Simulation summary

Al on Si's site next to Zn on Si's site in diamond cubic Si in Fd-3m (in its lowest form at each charge) was studied in DFT (r2SCAN), where its relaxation volume ΔV_rel of the -1 charge state, Fermi energy at the valence band edge equals 6.8 Å3, its charge-state -1 relaxation volume, Fermi level pinned to the conduction band edge equals 9.7 Å3, its formation energy shift per percent of tensile biaxial (001) strain, q = -1, at E_F = E_V equals -52 meV/%, its lowest slope of formation energy vs. tensile strain among defect orientations, uniaxial stress along [110], charge -1, Fermi level at the valence band maximum equals -76 meV/% and its upper limit over orientations of the formation energy vs. tensile strain slope, uniaxial stress along [110], charge -1, Fermi energy at the valence band edge equals 27 meV/%.
Nb on Hf's site next to Y on Hf's site in monoclinic HfO2 in P21/c (in its lowest form at each charge) was studied in DD-r²SCAN (remark: not checked against measurements), where its relaxation volume ΔV_rel of the +1 charge state, Fermi energy at the valence band edge equals 2.9 Å3 and its charge-state +1 relaxation volume, Fermi level pinned to the conduction band edge equals 4.1 Å3.
A Mg-on-Al substitution complexed with Cu in an interstitial position in alpha-aluminium oxide in No. 167 (global-minimum configuration found for each charge state) was studied in DD-r²SCAN (remark: not checked against measurements), where its relaxation volume ΔV_rel of the +1 charge state, Fermi energy at the valence band edge equals 13.1 Å3 and its charge-state +1 relaxation volume, Fermi level pinned to the conduction band edge equals 21.2 Å3.
Within DFT (r2SCAN), a P-on-Si substitution complexed with a vanadium-on-Si substitution in 4H-carborundum (global-minimum configuration found for each charge state) (remark: not checked against measurements) is found to have a relaxation volume ΔV_rel of the +1 charge state, Fermi energy at the valence band edge of 1.3 Å3, a charge-state +1 relaxation volume, Fermi level pinned to the conduction band edge of 1.6 Å3, a formation energy shift per percent of tensile biaxial (001) strain, q = +1, at E_F = E_V of -101 meV/%, a lowest slope of formation energy vs. tensile strain among defect orientations, uniaxial stress along [100], charge +1, Fermi level at the valence band maximum of -63 meV/% and an upper limit over orientations of the formation energy vs. tensile strain slope, uniaxial stress along [100], charge +1, Fermi energy at the valence band edge of -26 meV/%.